Calculated properties

compound, space group, system, functional, remark, result
Nb4ReMo, "Cmmm, No. 65", external pressure of 1.5 GPa, r²SCAN, -, largest Mo–ligand distance in the first coordination shell 2.764 Å; volume strain εV -0.664 %
C10H10Au2Cl2N2S2, "P-1, No. 2", -, r²SCAN+D3(BJ), -, calculated smallest valence-to-conduction band gap at the same k-point 2.119 eV
Rb2VBr5, I4mm, -, r²SCAN, -, DOS within ~0.2 eV of EF 0.697 states/eV per atom; electron spin polarization in an energy window around EF 100 %; maximum local spin moment 1.967 Bohr magnetons
ScSiGe, "Cmcm, No. 63", -, WC, doubtful: it includes the strain energy of another functional's geometry, E_f -0.51 eV atom⁻¹